DFT results

With DFT (LDA), we obtain for SSe2Te3Zn6 [Aem2, #39] (remark: doubtful: it includes the strain energy of another functional's geometry) an E − E(Pmm2 ordering) of -1.115 meV per atom.

Calculations on Ge2Hg2SSe [Fmm2, #42] with WC (remark: doubtful: it includes the strain energy of another functional's geometry) yield an E − E(Pmm2 ordering) of -3.385 meV per atom.

Calculations on In4AsSb3 [Pc] with TM (remark: doubtful: it includes the strain energy of another functional's geometry) yield an E − E(Pmm2 ordering) of 0.069 meV per atom.

Calculations on BGaIn2P4 [Aem2, #39] with DFT-r2SCAN yield an E − E(Pmm2 ordering) of -35.76 meV per atom.